Relaxed structures from a DFT study of Pt on Os's site at the I2 stacking fault on (0001) in Os (P63/mmc)

They can include metastable forms and reference structures, such as a clean host or a free molecule. Learned potentials proposed many of the starting structures, and made any amorphous part.

A guest at one site (Os143Pt), relaxed in r2SCAN:
144
Lattice="8.2144 -4.7426 0 0 9.4852 0 -1.3691 -0.7904 25.9871" pbc="T T T"
Os 6.845 -3.953 2.113
Os 2.737 -1.581 2.112
Os 5.476 -1.582 2.115
Os 1.368 0.79 2.121
Os 4.106 0.789 2.112
Os 6.844 0.79 2.115
Os 0 3.161 2.112
Os 2.737 3.161 2.112
Os 5.475 3.161 2.114
Os 1.368 5.533 2.115
Os 4.106 5.532 2.115
Os -0.001 7.905 2.113
Os 4.107 -2.371 4.274
Os 6.844 -2.372 4.278
Os -0.002 -0.001 4.272
Os 2.739 -0.001 4.273
Os 5.475 -0.001 4.273
Os 1.368 2.373 4.273
Os 4.107 2.371 4.278
Os 6.844 2.371 4.274
Os 0 4.742 4.274
Os 2.737 4.742 4.273
Os 5.475 4.742 4.274
Os 1.368 7.113 4.278
Os 6.846 -3.955 6.439
Os 2.741 -1.579 6.438
Os 5.48 -1.583 6.447
Os 1.369 0.79 6.434
Os 4.107 0.787 6.439
Os 6.845 0.791 6.442
Os 0.003 3.163 6.438
Os 2.735 3.163 6.439
Os 5.473 3.16 6.445
Os 1.369 5.537 6.447
Os 4.107 5.533 6.442
Os -0.003 7.906 6.439
Os 4.109 -2.372 8.578
Os 6.854 -2.376 8.588
Os -0.002 -0.001 8.566
Os 2.741 0 8.567
Os 5.48 0 8.578
Os 1.37 2.374 8.567
Os 4.101 2.368 8.588
Os 6.845 2.37 8.578
Os 0 4.745 8.578
Os 2.74 4.745 8.578
Os 5.475 4.743 8.578
Os 1.37 7.124 8.588
Os 6.8 -3.966 10.748
Os 2.765 -1.611 10.748
Os 5.469 -1.584 10.745
Os 4.143 0.777 10.748
Os 6.841 0.789 10.738
Os -0.013 3.2 10.748
Os 2.745 3.2 10.748
Os 5.474 3.161 10.743
Os 1.363 5.528 10.745
Os 4.103 5.53 10.738
Os -0.035 7.872 10.748
Pt 1.365 0.788 10.773
Os 5.489 -3.158 13.005
Os 1.373 -0.812 13.026
Os 4.102 -0.783 12.992
Os 6.853 -0.796 13.005
Os -0.017 1.595 13.026
Os 2.763 1.595 13.025
Os 5.472 1.584 13.005
Os 1.373 3.944 12.992
Os 4.108 3.947 13.005
Os 6.859 3.96 12.993
Os 0.01 6.333 13.005
Os 2.738 6.333 13.005
Os 4.108 -2.372 15.165
Os 6.843 -2.37 15.162
Os -0.001 -0.001 15.163
Os 2.737 -0.001 15.162
Os 5.476 -0.002 15.166
Os 1.368 2.371 15.162
Os 4.108 2.372 15.162
Os 6.843 2.371 15.165
Os 0 4.744 15.165
Os 2.737 4.744 15.166
Os 5.475 4.74 15.165
Os 1.369 7.111 15.162
Os 5.476 -3.163 17.306
Os 1.369 -0.79 17.305
Os 4.107 -0.791 17.301
Os 6.846 -0.79 17.306
Os 0 1.58 17.305
Os 2.737 1.58 17.305
Os 5.476 1.58 17.305
Os 1.369 3.952 17.301
Os 4.106 3.953 17.305
Os 6.845 3.952 17.302
Os -0.001 6.324 17.306
Os 2.739 6.324 17.306
Os 4.108 -2.371 19.474
Os 6.846 -2.371 19.47
Os 0.001 0 19.474
Os 2.739 0 19.473
Os 5.477 0 19.474
Os 1.37 2.372 19.473
Os 4.108 2.372 19.47
Os 6.846 2.372 19.473
Os 0.001 4.743 19.474
Os 2.738 4.743 19.474
Os 5.477 4.743 19.473
Os 1.37 7.114 19.47
Os 5.478 -3.162 21.632
Os 1.37 -0.79 21.632
Os 4.108 -0.79 21.63
Os 6.847 -0.79 21.632
Os 0.001 1.581 21.632
Os 2.738 1.581 21.633
Os 5.477 1.581 21.631
Os 1.37 3.953 21.63
Os 4.108 3.953 21.631
Os 6.847 3.953 21.63
Os 0.001 6.325 21.632
Os 2.739 6.324 21.632
Os 4.108 -2.371 23.788
Os 6.846 -2.371 23.785
Os 0 0 23.79
Os 2.739 0 23.786
Os 5.476 0 23.787
Os 1.369 2.372 23.786
Os 4.107 2.371 23.785
Os 6.845 2.371 23.787
Os 0 4.743 23.788
Os 2.738 4.743 23.787
Os 5.476 4.742 23.787
Os 1.369 7.114 23.785
Os 5.476 -3.162 25.947
Os 1.369 -0.79 25.944
Os 4.107 -0.79 25.946
Os 6.845 -0.79 25.947
Os 0 1.581 25.944
Os 2.738 1.581 25.948
Os 5.476 1.581 25.947
Os 1.369 3.952 25.946
Os 4.107 3.952 25.947
Os 6.846 3.952 25.943
Os 0 6.324 25.947
Os 2.738 6.324 25.947

A guest at one site (Os143Pt), relaxed in r2SCAN:
144
Lattice="8.2144 -4.7426 0 0 9.4852 0 -1.3691 -0.7904 25.9871" pbc="T T T"
Os 6.843 -3.952 2.113
Os 2.737 -1.581 2.118
Os 5.476 -1.582 2.114
Os 1.37 0.791 2.111
Os 4.106 0.79 2.114
Os 6.845 0.79 2.113
Os -0.001 3.161 2.118
Os 2.738 3.161 2.114
Os 5.476 3.161 2.118
Os 1.368 5.533 2.114
Os 4.107 5.533 2.113
Os -0.001 7.902 2.113
Os 4.104 -2.371 4.277
Os 6.841 -2.371 4.272
Os 0 0 4.271
Os 2.74 0.003 4.272
Os 5.476 0 4.274
Os 1.373 2.371 4.272
Os 4.109 2.372 4.277
Os 6.847 2.367 4.273
Os -0.001 4.74 4.277
Os 2.737 4.742 4.274
Os 5.474 4.746 4.273
Os 1.367 7.11 4.272
Os 6.839 -3.949 6.411
Os 2.735 -1.578 6.442
Os 5.475 -1.577 6.441
Os 1.377 0.795 6.411
Os 4.111 0.79 6.441
Os 6.843 0.788 6.441
Os 0.001 3.158 6.442
Os 2.74 3.165 6.441
Os 5.48 3.164 6.442
Os 1.371 5.53 6.441
Os 4.104 5.533 6.441
Os -0.001 7.897 6.411
Os 4.107 -2.37 8.584
Os 6.837 -2.362 8.583
Pt 0.001 0 8.599
Os 2.75 0.004 8.584
Os 5.478 0.001 8.585
Os 1.379 2.38 8.584
Os 4.109 2.373 8.583
Os 6.844 2.361 8.584
Os 0.001 4.742 8.584
Os 2.739 4.744 8.585
Os 5.466 4.747 8.584
Os 1.373 7.102 8.583
Os 2.73 -1.583 10.738
Os -0.006 3.156 10.738
Os 5.471 3.159 10.737
Os 6.802 -3.93 10.787
Os 5.473 -1.595 10.75
Os 1.41 0.814 10.788
Os 4.095 0.796 10.75
Os 6.852 0.794 10.751
Os 2.737 3.149 10.75
Os 1.355 5.537 10.75
Os 4.113 5.538 10.751
Os -0.003 7.856 10.787
Os 5.485 -3.167 12.991
Os 1.365 -0.782 13.002
Os 4.122 -0.786 13.005
Os 6.843 -0.778 13.004
Os 0.005 1.573 13.002
Os 2.729 1.575 12.991
Os 5.478 1.572 13.003
Os 1.38 3.963 13.005
Os 4.101 3.958 13.003
Os 6.858 3.96 13.005
Os -0.001 6.334 12.991
Os 2.748 6.315 13.004
Os 4.102 -2.369 15.168
Os 6.843 -2.371 15.166
Os -0.001 -0.001 15.167
Os 2.738 -0.001 15.165
Os 5.475 -0.001 15.161
Os 1.368 2.372 15.165
Os 4.11 2.373 15.169
Os 6.844 2.37 15.165
Os -0.001 4.737 15.168
Os 2.737 4.742 15.161
Os 5.474 4.742 15.165
Os 1.368 7.112 15.166
Os 5.476 -3.161 17.301
Os 1.369 -0.791 17.304
Os 4.107 -0.791 17.307
Os 6.845 -0.791 17.306
Os -0.001 1.581 17.304
Os 2.739 1.581 17.301
Os 5.476 1.581 17.304
Os 1.368 3.952 17.307
Os 4.107 3.952 17.304
Os 6.844 3.952 17.307
Os 0 6.323 17.301
Os 2.738 6.323 17.306
Os 4.108 -2.371 19.472
Os 6.846 -2.37 19.473
Os 0 0 19.469
Os 2.738 0.001 19.471
Os 5.477 0.001 19.468
Os 1.37 2.371 19.471
Os 4.108 2.372 19.473
Os 6.845 2.372 19.471
Os 0 4.743 19.472
Os 2.739 4.743 19.468
Os 5.477 4.742 19.471
Os 1.37 7.114 19.473
Os 5.477 -3.162 21.63
Os 1.369 -0.789 21.631
Os 4.108 -0.79 21.632
Os 6.846 -0.79 21.632
Os 0.001 1.581 21.631
Os 2.738 1.581 21.63
Os 5.478 1.581 21.632
Os 1.37 3.953 21.632
Os 4.108 3.953 21.632
Os 6.847 3.953 21.637
Os 0 6.325 21.63
Os 2.739 6.324 21.632
Os 4.107 -2.371 23.787
Os 6.845 -2.371 23.787
Os 0.001 0.001 23.783
Os 2.738 0 23.786
Os 5.476 0 23.785
Os 1.369 2.371 23.786
Os 4.107 2.371 23.788
Os 6.845 2.37 23.785
Os 0 4.743 23.787
Os 2.738 4.742 23.785
Os 5.475 4.743 23.785
Os 1.369 7.113 23.787
Os 5.476 -3.162 25.942
Os 1.369 -0.789 25.943
Os 4.107 -0.791 25.946
Os 6.845 -0.791 25.947
Os 0.001 1.58 25.943
Os 2.738 1.581 25.946
Os 5.477 1.581 25.943
Os 1.369 3.952 25.946
Os 4.108 3.952 25.943
Os 6.846 3.952 25.947
Os 0 6.324 25.942
Os 2.738 6.324 25.947

A guest at one site (Os143Pt), relaxed in r2SCAN:
144
Lattice="8.2144 -4.7426 0 0 9.4852 0 -1.3691 -0.7904 25.9871" pbc="T T T"
Os 6.842 -3.955 2.114
Os 2.74 -1.582 2.114
Os 5.478 -1.583 2.117
Os 1.368 0.79 2.108
Os 4.108 0.787 2.114
Os 6.845 0.79 2.113
Os 0 3.164 2.114
Os 2.736 3.164 2.114
Os 5.473 3.16 2.116
Os 1.368 5.535 2.117
Os 4.106 5.533 2.113
Os -0.004 7.904 2.114
Os -0.007 -0.004 4.247
Os 2.743 -0.004 4.246
Os 1.368 2.378 4.246
Os 4.11 -2.374 4.271
Os 6.847 -2.373 4.277
Os 5.48 -0.001 4.272
Os 4.105 2.37 4.277
Os 6.842 2.368 4.271
Os -0.001 4.746 4.271
Os 2.739 4.746 4.272
Os 5.471 4.741 4.271
Os 1.368 7.116 4.277
Os 6.828 -3.958 6.445
Os 2.753 -1.594 6.445
Os 5.476 -1.58 6.445
Pt 1.37 0.791 6.436
Os 4.126 0.785 6.445
Os 6.846 0.79 6.443
Os -0.004 3.181 6.445
Os 2.743 3.18 6.445
Os 5.477 3.162 6.445
Os 1.369 5.532 6.445
Os 4.108 5.533 6.443
Os -0.014 7.892 6.445
Os 4.113 -2.375 8.589
Os 6.847 -2.371 8.581
Os -0.002 -0.001 8.611
Os 2.741 0 8.611
Os 5.483 -0.001 8.589
Os 1.37 2.374 8.611
Os 4.108 2.372 8.58
Os 6.842 2.367 8.589
Os 0 4.749 8.589
Os 2.741 4.749 8.589
Os 5.471 4.742 8.589
Os 1.37 7.115 8.581
Os 6.843 -3.962 10.745
Os 2.74 -1.578 10.746
Os 5.471 -1.582 10.746
Os 4.102 0.781 10.744
Os 6.84 0.788 10.749
Os 0.003 3.162 10.746
Os 2.727 3.162 10.744
Os 5.473 3.16 10.746
Os 1.366 5.529 10.746
Os 4.102 5.53 10.749
Os -0.01 7.907 10.745
Os 1.364 0.787 10.759
Os 5.482 -3.157 13.005
Os 1.374 -0.795 13.004
Os 4.11 -0.788 13.002
Os 6.849 -0.791 13.005
Os -0.002 1.588 13.004
Os 2.748 1.587 13.005
Os 5.479 1.587 13.005
Os 1.373 3.953 13.002
Os 4.114 3.952 13.005
Os 6.848 3.954 13.002
Os 0.007 6.327 13.005
Os 2.739 6.327 13.005
Os 4.107 -2.372 15.164
Os 6.844 -2.372 15.164
Os -0.001 -0.001 15.163
Os 2.738 -0.001 15.163
Os 5.475 -0.001 15.164
Os 1.368 2.371 15.163
Os 4.106 2.371 15.165
Os 6.844 2.371 15.164
Os -0.001 4.742 15.164
Os 2.737 4.742 15.164
Os 5.475 4.742 15.164
Os 1.368 7.113 15.164
Os 5.476 -3.163 17.303
Os 1.368 -0.79 17.303
Os 4.107 -0.791 17.302
Os 6.845 -0.791 17.303
Os 0 1.58 17.303
Os 2.737 1.58 17.303
Os 5.476 1.58 17.303
Os 1.369 3.952 17.302
Os 4.107 3.952 17.303
Os 6.846 3.952 17.302
Os -0.001 6.324 17.303
Os 2.738 6.324 17.303
Os 4.108 -2.371 19.472
Os 6.846 -2.371 19.471
Os 0 0 19.474
Os 2.739 0 19.471
Os 5.477 0 19.471
Os 1.37 2.372 19.471
Os 4.108 2.372 19.471
Os 6.845 2.372 19.471
Os 0.001 4.743 19.472
Os 2.739 4.743 19.471
Os 5.477 4.742 19.471
Os 1.37 7.115 19.471
Os 5.477 -3.162 21.631
Os 1.37 -0.79 21.63
Os 4.108 -0.79 21.631
Os 6.847 -0.79 21.631
Os 0.001 1.581 21.63
Os 2.739 1.581 21.631
Os 5.477 1.581 21.631
Os 1.37 3.953 21.631
Os 4.108 3.952 21.631
Os 6.846 3.953 21.63
Os 0.001 6.324 21.631
Os 2.739 6.324 21.631
Os 4.108 -2.371 23.785
Os 6.846 -2.371 23.783
Os 0 0 23.788
Os 2.738 -0.001 23.783
Os 5.476 0 23.785
Os 1.369 2.372 23.783
Os 4.107 2.371 23.785
Os 6.844 2.372 23.783
Os 0 4.743 23.785
Os 2.738 4.743 23.785
Os 5.476 4.742 23.783
Os 1.37 7.114 23.783
Os 5.477 -3.162 25.946
Os 1.371 -0.791 25.944
Os 4.107 -0.791 25.946
Os 6.846 -0.791 25.946
Os 0 1.583 25.944
Os 2.737 1.58 25.946
Os 5.476 1.581 25.946
Os 1.368 3.952 25.946
Os 4.107 3.952 25.946
Os 6.844 3.951 25.943
Os 0 6.324 25.946
Os 2.738 6.324 25.946

A guest at one site (Os143Pt), relaxed in r2SCAN:
144
Lattice="8.2144 -4.7426 0 0 9.4852 0 -1.3691 -0.7904 25.9871" pbc="T T T"
Os 6.829 -3.958 2.116
Os 2.749 -1.592 2.116
Os 5.475 -1.581 2.115
Pt 1.368 0.79 2.119
Os 4.122 0.785 2.116
Os 6.844 0.79 2.116
Os -0.004 3.177 2.116
Os 2.741 3.177 2.116
Os 5.476 3.162 2.115
Os 1.368 5.532 2.115
Os 4.106 5.532 2.116
Os -0.013 7.893 2.116
Os 4.109 -2.374 4.279
Os 6.847 -2.373 4.273
Os -0.009 -0.005 4.307
Os 2.745 -0.004 4.308
Os 5.479 -0.001 4.279
Os 1.369 2.38 4.308
Os 4.105 2.37 4.273
Os 6.842 2.368 4.279
Os -0.001 4.746 4.279
Os 2.738 4.746 4.279
Os 5.472 4.741 4.279
Os 1.368 7.116 4.273
Os 6.843 -3.954 6.448
Os 2.741 -1.582 6.448
Os 5.48 -1.582 6.443
Os 4.11 0.789 6.447
Os 6.846 0.791 6.446
Os 0.001 3.165 6.448
Os 2.738 3.165 6.447
Os 5.474 3.16 6.443
Os 1.369 5.537 6.443
Os 4.108 5.533 6.446
Os -0.003 7.904 6.448
Os 1.369 0.791 6.45
Os 4.109 -2.37 8.586
Os 6.846 -2.37 8.585
Os -0.001 -0.001 8.588
Os 2.741 0 8.587
Os 5.477 0 8.586
Os 1.37 2.374 8.587
Os 4.108 2.372 8.584
Os 6.846 2.372 8.586
Os 0.001 4.744 8.586
Os 2.739 4.743 8.586
Os 5.478 4.743 8.586
Os 1.37 7.114 8.585
Os 6.842 -3.956 10.75
Os 5.473 -1.583 10.747
Os 1.365 0.788 10.746
Os 4.104 0.788 10.749
Os 6.841 0.788 10.747
Os 2.734 3.16 10.749
Os 5.471 3.159 10.747
Os 1.365 5.532 10.747
Os 4.103 5.531 10.747
Os -0.005 7.903 10.75
Os 2.736 -1.582 10.75
Os -0.002 3.16 10.75
Os 5.481 -3.161 13.001
Os 1.374 -0.789 13
Os 4.11 -0.787 13.001
Os 6.85 -0.789 13.001
Os 0.003 1.584 13
Os 2.742 1.583 13.002
Os 5.48 1.583 13
Os 1.373 3.953 13.001
Os 4.111 3.954 13
Os 6.849 3.954 12.999
Os 0.003 6.327 13.001
Os 2.742 6.327 13.001
Os 4.107 -2.372 15.162
Os 6.845 -2.372 15.162
Os -0.002 -0.001 15.165
Os 2.737 -0.001 15.162
Os 5.476 -0.001 15.162
Os 1.368 2.371 15.162
Os 4.106 2.371 15.162
Os 6.844 2.371 15.162
Os -0.001 4.743 15.162
Os 2.737 4.742 15.162
Os 5.475 4.742 15.162
Os 1.368 7.114 15.162
Os 5.476 -3.162 17.303
Os 1.369 -0.79 17.3
Os 4.107 -0.791 17.302
Os 6.845 -0.79 17.302
Os 0 1.581 17.3
Os 2.738 1.581 17.302
Os 5.476 1.58 17.302
Os 1.369 3.952 17.302
Os 4.107 3.952 17.302
Os 6.845 3.952 17.3
Os -0.001 6.323 17.303
Os 2.738 6.323 17.302
Os 4.108 -2.371 19.47
Os 6.847 -2.371 19.467
Os 0 0 19.473
Os 2.739 0 19.467
Os 5.477 0 19.47
Os 1.369 2.372 19.467
Os 4.108 2.372 19.469
Os 6.845 2.372 19.467
Os 0.001 4.743 19.47
Os 2.739 4.743 19.47
Os 5.477 4.742 19.467
Os 1.37 7.115 19.467
Os 5.478 -3.162 21.632
Os 1.371 -0.79 21.628
Os 4.108 -0.79 21.629
Os 6.847 -0.79 21.629
Os 0.001 1.583 21.628
Os 2.738 1.581 21.632
Os 5.477 1.582 21.629
Os 1.37 3.953 21.629
Os 4.108 3.952 21.629
Os 6.845 3.952 21.628
Os 0.001 6.325 21.632
Os 2.739 6.324 21.629
Os 4.11 -2.373 23.788
Os 6.847 -2.368 23.783
Os 0 0 23.78
Os 2.741 -0.003 23.784
Os 5.476 0 23.785
Os 1.368 2.375 23.784
Os 4.105 2.37 23.788
Os 6.841 2.371 23.784
Os 0 4.745 23.788
Os 2.738 4.743 23.785
Os 5.474 4.74 23.784
Os 1.373 7.113 23.783
Os 5.479 -3.164 25.949
Os 1.375 -0.794 25.916
Os 4.111 -0.791 25.944
Os 6.844 -0.787 25.944
Os 0 1.588 25.916
Os 2.736 1.579 25.949
Os 5.473 1.578 25.944
Os 6.839 3.948 25.916
Os 1.37 3.956 25.944
Os 4.103 3.951 25.944
Os 0 6.326 25.949
Os 2.741 6.321 25.944

A guest at one site (Os143Pt), relaxed in r2SCAN:
144
Lattice="8.2144 -4.7426 0 0 9.4852 0 -1.3691 -0.7904 25.9871" pbc="T T T"
Os 6.839 -3.95 2.145
Os 2.735 -1.58 2.113
Os 5.472 -1.579 2.119
Os 1.374 0.793 2.144
Os 4.111 0.791 2.119
Os 6.843 0.786 2.119
Os -0.001 3.158 2.113
Os 2.741 3.164 2.119
Os 5.478 3.163 2.113
Os 1.369 5.529 2.119
Os 4.102 5.534 2.119
Os -0.001 7.897 2.145
Os 4.104 -2.37 4.275
Os 6.841 -2.372 4.279
Os 0 0 4.282
Os 2.739 0.003 4.278
Os 5.476 0 4.277
Os 1.372 2.371 4.278
Os 4.109 2.372 4.275
Os 6.847 2.368 4.278
Os -0.001 4.739 4.275
Os 2.738 4.742 4.277
Os 5.474 4.745 4.278
Os 1.367 7.111 4.279
Os 6.844 -3.952 6.447
Os 2.739 -1.581 6.444
Os 5.477 -1.581 6.446
Os 1.371 0.791 6.447
Os 4.108 0.791 6.446
Os 6.846 0.791 6.446
Os 0.001 3.162 6.444
Os 2.738 3.162 6.446
Os 5.477 3.162 6.445
Os 1.369 5.533 6.446
Os 4.108 5.534 6.446
Os 0 7.903 6.447
Os 4.108 -2.371 8.586
Os 6.846 -2.372 8.588
Os 0.001 0.001 8.583
Os 2.739 0.001 8.587
Os 5.477 0.001 8.586
Os 1.371 2.371 8.587
Os 4.108 2.372 8.586
Os 6.847 2.372 8.588
Os 0.001 4.743 8.586
Os 2.739 4.743 8.586
Os 5.477 4.744 8.588
Os 1.369 7.114 8.588
Os 6.841 -3.954 10.747
Os 2.734 -1.583 10.746
Os 5.473 -1.583 10.746
Os 1.366 0.788 10.748
Os 4.103 0.788 10.746
Os 6.841 0.789 10.746
Os -0.004 3.16 10.746
Os 2.734 3.16 10.746
Os 5.471 3.159 10.745
Os 1.366 5.531 10.746
Os 4.104 5.53 10.746
Os -0.004 7.902 10.747
Os 5.48 -3.161 13
Os 1.373 -0.786 13.001
Os 4.111 -0.788 13.001
Os 6.849 -0.787 13.001
Os 0.006 1.582 13.001
Os 2.741 1.582 13.001
Os 5.481 1.582 13.001
Os 1.374 3.954 13.001
Os 4.111 3.955 13.001
Os 6.85 3.955 13.004
Os 0.002 6.326 13
Os 2.743 6.325 13.001
Os 4.106 -2.372 15.162
Os 6.844 -2.372 15.162
Os -0.001 -0.001 15.16
Os 2.737 -0.001 15.161
Os 5.475 -0.001 15.162
Os 1.368 2.371 15.161
Os 4.106 2.371 15.163
Os 6.844 2.37 15.161
Os -0.001 4.742 15.162
Os 2.737 4.742 15.162
Os 5.475 4.742 15.161
Os 1.368 7.113 15.162
Os 5.476 -3.162 17.299
Os 1.368 -0.79 17.298
Os 4.107 -0.791 17.301
Os 6.845 -0.791 17.301
Os 0 1.58 17.298
Os 2.738 1.581 17.3
Os 5.476 1.58 17.299
Os 1.369 3.952 17.301
Os 4.107 3.952 17.299
Os 6.845 3.952 17.303
Os -0.001 6.323 17.299
Os 2.738 6.323 17.301
Os 4.108 -2.372 19.47
Os 6.846 -2.371 19.471
Os 0.002 0.001 19.467
Os 2.738 0.001 19.47
Os 5.477 0.001 19.47
Os 1.37 2.371 19.47
Os 4.108 2.372 19.472
Os 6.846 2.37 19.467
Os 0 4.743 19.47
Os 2.739 4.743 19.47
Os 5.475 4.744 19.467
Os 1.369 7.115 19.471
Os 5.475 -3.161 21.629
Os 1.371 -0.787 21.629
Os 4.108 -0.79 21.629
Os 6.846 -0.793 21.632
Os 0.004 1.581 21.629
Os 2.742 1.583 21.632
Os 5.478 1.579 21.629
Os 1.37 3.953 21.629
Os 4.107 3.955 21.629
Os 6.847 3.953 21.624
Os 0 6.322 21.629
Os 2.736 6.325 21.632
Os 4.104 -2.368 23.782
Os 6.845 -2.374 23.789
Os 0.007 0.004 23.758
Os 2.743 0.001 23.782
Os 5.475 -0.004 23.782
Os 1.372 2.375 23.782
Os 4.109 2.372 23.789
Os 6.845 2.365 23.757
Os 0.001 4.738 23.782
Os 2.734 4.744 23.782
Os 5.47 4.746 23.757
Os 1.367 7.115 23.789
Os 5.463 -3.149 25.947
Os 1.386 -0.785 25.947
Os 4.107 -0.79 25.947
Os 6.845 -0.79 25.947
Os 0.013 1.593 25.947
Os 2.738 1.581 25.948
Os 5.472 1.563 25.947
Os 1.369 3.952 25.947
Os 4.09 3.957 25.947
Pt 6.845 3.952 25.945
Os 0.004 6.306 25.947
Os 2.739 6.323 25.947
